Compound	Symmetry	System	measured	Theory	Remark	Result
tetragonal ordered CsCaSb0.25P0.25As0.5	I4mm	-	-	PBEsol	-	volume 36.8 Å³/atom
rhombohedral CsN3	R-3m	-	CsN3 (I4/mcm): bulk modulus = 18 GPa	PET-OMAD-S (machine-learned potential)	-	bulk elastic modulus 14 GPa
TiNiSi4	R-3m	-	-	LDA	without LO-TO splitting	maximum zone-center phonon frequency (no LO-TO splitting) 422 cm^-1
tetragonal Ti2ZnSn	P4/mmm	-	-	PBEsol	-	bulk elastic modulus 113 GPa
monoclinic ScGa5N6	Cm	-	-	DD-r²SCANH	-	theoretical VBM–CBM gap 3.85 eV
CdPb5S2Se4	P1	-	-	PBEsol	without LO-TO splitting	maximum zone-center phonon frequency (no LO-TO splitting) 205 cm^-1
BaCo2GeP	I4mm	-	-	MACE-MPA-0 (machine-learned potential)	-	E_f -0.63 eV/atom
tetragonal ScTi2InC	P4/mmm	-	-	SOGGA	-	E_f -0.63 eV/atom
monoclinic ZrTiP2O	C2/m	-	-	PBEsol	-	N(E) within ~0.2 eV of EF 0.187 states/eV per atom
Cu2HgSiSe2Te2	C2	-	-	PET-MAD-S 1.6 (machine-learned potential)	-	lowest zone-center optical phonon frequency (negative if imaginary) 38.19 cm^-1
tetragonal IrAlO4	I4_1md	-	-	r²SCAN	doubtful	ρph(300 K) in the ab plane 26.75 μΩ-cm; phonon-limited resistivity along the c axis at 300 K 60.45 μΩ-cm; e-ph coupling constant 0.128; conduction-electron mean free path at 300 K 11.76 nm
tetragonal RhCu	P4mm	on the lattice of PtCu	-	r²SCAN	-	intrinsic resistivity at 300 K 23.4 μΩ-cm
tetragonal Al3N2As	I-4m2	on the lattice of Al3N2P	-	LDA	-	N(E) within ~0.2 eV of EF 0.111 states/eV per atom
trigonal ordered In0.25Al0.75As0.75Sb0.25	P3m1	-	-	BEEF-vdW	-	Voigt–Reuss–Hill shear modulus 31.26 GPa; Young's modulus (Voigt–Reuss–Hill average) 78.81 GPa; C11 99.86 GPa; C12 36.05 GPa; C13 25.53 GPa
tetragonal In2GaAsSb2	P-4m2	-	-	LDA	doubtful: it includes the strain energy of another functional's geometry	E_f -0.13 eV/atom
orthorhombic BaMg2SeS2	Immm	+3% uniaxial strain along [001], other dimensions held	-	r²SCAN	-	nearest-neighbor distance averaged over all atoms 2.686 Å; shortest S nearest-neighbour distance 2.521 Å; longest S–neighbour distance in the first coordination sphere 2.638 Å
YCuTl5	P4/mmm	on the lattice of YCuIn5	-	SevenNet-l3i5 (machine-learned potential)	-	lowest zone-center optical phonon frequency (negative if imaginary) 39.85 cm^-1
tetragonal Ag2ZnPbTe4	I-4	-	-	HSE06	-	volume 33.2 Å³/atom
rhombohedral YRhF6	R-3	-	-	PBEsol+DMFT	-	largest persistent d-electron local moment in the paramagnet 0.000 μB; largest instantaneous d-shell moment m_inst 0.779 μB
monoclinic ordered In2S0.5Se0.5Te2	Pm	-	-	LAK	doubtful: it includes the strain energy of another functional's geometry	E_f -0.42 eV/atom
rhombohedral LuLaC2	R-3m	-	-	vdW-DF-C09	doubtful: it includes the strain energy of another functional's geometry	E_f 0.08 eV/atom
monoclinic K2CaMg2Te4	C2/m	-	-	HSE06	-	theoretical smallest direct gap 2.789 eV
trigonal SrNiSeO6	P312	-	-	PBEsol+DMFT	-	theoretical VBM–CBM gap 1.80 eV
Ti2SSeTe2	P3m1	-	-	rVV10	-	lowest zone-center optical phonon frequency (negative if imaginary) 22.45 cm^-1
orthorhombic SiS2	Pnnm	-	SiS2 (Ibam): density = 2 g/cm³	r²SCAN	-	density ρ 2.970 g/cm3; nearest-neighbor distance averaged over all atoms 2.234 Å; unit cell dimension a 5.365 Å; cell length b 5.831 Å; unit-cell edge length c 3.296 Å; ⟨dNN⟩ (Si site, 6-fold coordination) 2.324 Å
B2PAs	P-4m2	+0.75% biaxial strain in the (100) plane	-	r²SCAN	-	volume 12.8 Å³/atom
hexagonal La2Ni2SiAs	P-6m2	-	-	PBEsol	-	C33 141.6 GPa; C44 46.86 GPa; direction-averaged Drude plasma frequency 2.911 eV; intraband plasma energy for polarisation parallel to the basal plane 3.513 eV; free-carrier plasma energy in the c direction 0.855 eV; orientationally averaged ρλ figure of merit 24.69 10⁻¹⁶ Ω m²
tetragonal SrCa2LaNi	P4/mmm	-2.25% biaxial strain in the (100) plane, other dimensions held	-	PBEsol	without LO-TO splitting	maximum zone-center phonon frequency (no LO-TO splitting) 218 cm^-1
hexagonal FeGe	-	-	ordered moment = 1.7 μB (hexagonal, for Fe, neutron diffraction)	HISS	-	N(E) within ~0.2 eV of EF 0.248 states/eV per atom; DOS spin polarization near EF 7.96 %; maximum site-projected spin moment 2.954 μB
orthorhombic NaBO2	Cmc2_1	+3% uniaxial strain along [010], other dimensions held	-	PET-OMat-S+D3(BJ) (machine-learned potential)	doubtful: it relaxed to a cell whose proportions differ from the given one's by over 8%; without LO-TO splitting	maximum zone-center phonon frequency (no LO-TO splitting) 1413 cm^-1
triclinic ordered AgCd0.5Zn1.5Al0.5Ga0.5S4	P1	-	-	mBEEF	doubtful: it includes the strain energy of another functional's geometry	E_f -0.80 eV/atom
trigonal ordered LiTaSe0.5S1.5	P3m1	+1.5% uniaxial strain along [1-100]	-	HISS	-	theoretical VBM–CBM gap 1.19 eV